{"compound": "C36 TaZn₂", "space_group": "P6₃/mmc", "method": "optB88-vdW//rev-vdW-DF2", "remark": "not checked against measurements", "harmonic free energy of formation at 200 °C [eV/atom]": -0.026, "harmonic free energy of formation at 300 °C [eV/atom]": -0.017, "harmonic free energy of formation at 400 °C [eV/atom]": -0.009}
{"compound": "orthorhombic molybdenum hexafluoride", "method": "optB88-vdW//rev-vdW-DF2", "remark": "not checked against measurements; has imaginary modes", "harmonic free energy of formation at 200 °C (from solid Mo and F2 gas at 1 bar) [eV/atom]": -2.330, "harmonic free energy of formation at 300 °C (from solid Mo and F2 gas at 1 bar) [eV/atom]": -2.269, "harmonic free energy of formation at 400 °C (from solid Mo and F2 gas at 1 bar) [eV/atom]": -2.208}
{"compound": "Ta₅B₆", "space_group": "Cmmm", "method": "optB88-vdW//rev-vdW-DF2", "remark": "not checked against measurements", "harmonic free energy of formation at 200 °C [eV/atom]": -0.727, "harmonic free energy of formation at 300 °C [eV/atom]": -0.724, "harmonic free energy of formation at 400 °C [eV/atom]": -0.721}
{"compound": "dimolybdenum nitride", "space_group": "I4₁/amd", "method": "RPBE//rev-vdW-DF2", "remark": "not checked against measurements; has imaginary modes", "harmonic free energy of formation at 200 °C (from solid Mo and N2 gas at 1 bar) [eV/atom]": -0.025, "harmonic free energy of formation at 300 °C (from solid Mo and N2 gas at 1 bar) [eV/atom]": 0.000, "harmonic free energy of formation at 400 °C (from solid Mo and N2 gas at 1 bar) [eV/atom]": 0.025}
{"compound": "tetragonal Pt₃Al", "space_group": "P4/mbm", "method": "optB88-vdW//rev-vdW-DF2", "remark": "not checked against measurements", "harmonic free energy of formation at 200 °C [eV/atom]": -0.695, "harmonic free energy of formation at 300 °C [eV/atom]": -0.693, "harmonic free energy of formation at 400 °C [eV/atom]": -0.691}
{"compound": "rock-salt vanadium nitride", "method": "rev-vdW-DF2", "remark": "not checked against measurements; has imaginary modes", "harmonic free energy of formation at 200 °C (from solid V and N2 gas at 1 bar) [eV/atom]": -0.974, "harmonic free energy of formation at 300 °C (from solid V and N2 gas at 1 bar) [eV/atom]": -0.938, "harmonic free energy of formation at 400 °C (from solid V and N2 gas at 1 bar) [eV/atom]": -0.903}
{"compound": "VF3", "space_group": "R-3c", "method": "RPBE//rev-vdW-DF2", "remark": "not checked against measurements; open d shells are described poorly without a U", "harmonic free energy of formation at 200 °C (from solid V and F2 gas at 1 bar) [eV/atom]": -2.463, "harmonic free energy of formation at 300 °C (from solid V and F2 gas at 1 bar) [eV/atom]": -2.401, "harmonic free energy of formation at 400 °C (from solid V and F2 gas at 1 bar) [eV/atom]": -2.340}
{"compound": "tetragonal Nb₄N₃", "method": "RPBE//rev-vdW-DF2", "remark": "not checked against measurements", "harmonic free energy of formation at 200 °C (from solid Nb and N2 gas at 1 bar) [eV/atom]": -0.639, "harmonic free energy of formation at 300 °C (from solid Nb and N2 gas at 1 bar) [eV/atom]": -0.598, "harmonic free energy of formation at 400 °C (from solid Nb and N2 gas at 1 bar) [eV/atom]": -0.557}
{"compound": "Rh2Si", "space_group": "Pnma", "method": "optB88-vdW//rev-vdW-DF2", "remark": "not checked against measurements", "harmonic free energy of formation at 200 °C [eV/atom]": -0.643, "harmonic free energy of formation at 300 °C [eV/atom]": -0.645, "harmonic free energy of formation at 400 °C [eV/atom]": -0.646}
{"compound": "hexagonal copper(I) phosphide", "method": "RPBE//rev-vdW-DF2", "remark": "not checked against measurements", "harmonic free energy of formation at 200 °C (from solid Cu and black phosphorus) [eV/atom]": -0.072, "harmonic free energy of formation at 300 °C (from solid Cu and black phosphorus) [eV/atom]": -0.080, "harmonic free energy of formation at 400 °C (from solid Cu and black phosphorus) [eV/atom]": -0.088}
{"compound": "V₈O", "space_group": "P4₂/mnm", "method": "r2SCAN+rVV10//rev-vdW-DF2", "remark": "not checked against measurements; open d shells are described poorly without a U", "harmonic free energy of formation at 200 °C (from solid V and O2 gas at 1 bar) [eV/atom]": -0.478, "harmonic free energy of formation at 300 °C (from solid V and O2 gas at 1 bar) [eV/atom]": -0.461, "harmonic free energy of formation at 400 °C (from solid V and O2 gas at 1 bar) [eV/atom]": -0.445}
{"compound": "Zr₃O", "space_group": "R3̄c", "method": "optB88-vdW//rev-vdW-DF2", "remark": "not checked against measurements", "harmonic free energy of formation at 200 °C (from solid Zr and O2 gas at 1 bar) [eV/atom]": -1.376, "harmonic free energy of formation at 300 °C (from solid Zr and O2 gas at 1 bar) [eV/atom]": -1.348, "harmonic free energy of formation at 400 °C (from solid Zr and O2 gas at 1 bar) [eV/atom]": -1.321}
{"compound": "B₁₃N₂", "space_group": "R3̄m", "method": "RPBE//rev-vdW-DF2", "remark": "not checked against measurements; has imaginary modes; its phonons are doubtful", "harmonic free energy of formation at 200 °C (from α-boron and N2 gas at 1 bar) [eV/atom]": -0.102, "harmonic free energy of formation at 300 °C (from α-boron and N2 gas at 1 bar) [eV/atom]": -0.091, "harmonic free energy of formation at 400 °C (from α-boron and N2 gas at 1 bar) [eV/atom]": -0.081}
{"compound": "RhP3", "space_group": "Im-3", "method": "optB88-vdW//rev-vdW-DF2", "remark": "not checked against measurements", "harmonic free energy of formation at 200 °C (from solid Rh and black phosphorus) [eV/atom]": -0.543, "harmonic free energy of formation at 300 °C (from solid Rh and black phosphorus) [eV/atom]": -0.537, "harmonic free energy of formation at 400 °C (from solid Rh and black phosphorus) [eV/atom]": -0.530}
{"compound": "IrAl₃", "space_group": "P6₃/mmc", "method": "optB88-vdW//rev-vdW-DF2", "remark": "not checked against measurements", "harmonic free energy of formation at 200 °C [eV/atom]": -0.669, "harmonic free energy of formation at 300 °C [eV/atom]": -0.666, "harmonic free energy of formation at 400 °C [eV/atom]": -0.663}
{"compound": "Pd₃B", "space_group": "Pnma", "method": "r2SCAN+rVV10//rev-vdW-DF2", "remark": "not checked against measurements; counts from a falsely ferromagnetic state of an element", "harmonic free energy of formation at 200 °C [eV/atom]": -0.291, "harmonic free energy of formation at 300 °C [eV/atom]": -0.294, "harmonic free energy of formation at 400 °C [eV/atom]": -0.297}
{"compound": "Fe3C-type Pd₃Si", "method": "RPBE//rev-vdW-DF2", "remark": "not checked against measurements; counts from a falsely ferromagnetic state of an element", "harmonic free energy of formation at 200 °C [eV/atom]": -0.601, "harmonic free energy of formation at 300 °C [eV/atom]": -0.603, "harmonic free energy of formation at 400 °C [eV/atom]": -0.604}
{"compound": "rhodium(III) iodide", "space_group": "C2/m", "method": "RPBE//rev-vdW-DF2", "remark": "not checked against measurements", "harmonic free energy of formation at 200 °C (from solid Rh and I2 gas at 1 bar) [eV/atom]": 0.067, "harmonic free energy of formation at 300 °C (from solid Rh and I2 gas at 1 bar) [eV/atom]": 0.129, "harmonic free energy of formation at 400 °C (from solid Rh and I2 gas at 1 bar) [eV/atom]": 0.190}
{"compound": "CsCl-type rhodium aluminide", "method": "optB88-vdW//rev-vdW-DF2", "remark": "not checked against measurements", "harmonic free energy of formation at 200 °C [eV/atom]": -1.053, "harmonic free energy of formation at 300 °C [eV/atom]": -1.049, "harmonic free energy of formation at 400 °C [eV/atom]": -1.044}
{"compound": "Co₃Si", "space_group": "P6₃/mmc", "method": "rev-vdW-DF2", "remark": "not checked against measurements", "harmonic free energy of formation at 200 °C [eV/atom]": -0.262, "harmonic free energy of formation at 300 °C [eV/atom]": -0.261, "harmonic free energy of formation at 400 °C [eV/atom]": -0.261}
{"compound": "CsCl-type nickel monoaluminide", "method": "r2SCAN+rVV10//rev-vdW-DF2", "remark": "not checked against measurements", "harmonic free energy of formation at 200 °C [eV/atom]": -0.661, "harmonic free energy of formation at 300 °C [eV/atom]": -0.660, "harmonic free energy of formation at 400 °C [eV/atom]": -0.659}
{"compound": "Pd₉Si₂", "space_group": "Pnma", "method": "r2SCAN+rVV10//rev-vdW-DF2", "remark": "not checked against measurements; counts from a falsely ferromagnetic state of an element", "harmonic free energy of formation at 200 °C [eV/atom]": -0.463, "harmonic free energy of formation at 300 °C [eV/atom]": -0.465, "harmonic free energy of formation at 400 °C [eV/atom]": -0.467}
{"compound": "Cu3Au-type TiZn₃", "method": "rev-vdW-DF2", "remark": "not checked against measurements", "harmonic free energy of formation at 200 °C [eV/atom]": -0.178, "harmonic free energy of formation at 300 °C [eV/atom]": -0.172, "harmonic free energy of formation at 400 °C [eV/atom]": -0.166}
{"compound": "RhZn₁₃", "space_group": "C2/m", "method": "r2SCAN+rVV10//rev-vdW-DF2", "remark": "not checked against measurements", "harmonic free energy of formation at 200 °C [eV/atom]": -0.136, "harmonic free energy of formation at 300 °C [eV/atom]": -0.135, "harmonic free energy of formation at 400 °C [eV/atom]": -0.134}